Simulation summary

Task: estimate the ωB97X-D3(BJ) result for the gas-phase ligand-exchange reaction TaH(CH3)3Cl + SiH4 → TaH2(CH3)3 + SiH3Cl.
Answer: Ta–Cl bond distance (reacting bond, first reactant) 2.30 Å, Mayer bond index for the Ta-Cl bond that reacts in the first reactant 1.09, Hirshfeld charge q_Ta in reactant 1 0.65 e, second reactant's reacting Si–H bond length 1.48 Å, Mayer bond order of the reacting Si-H bond in the second reactant 0.96 and Hirshfeld charge at the Si center of the second reactant 0.29 e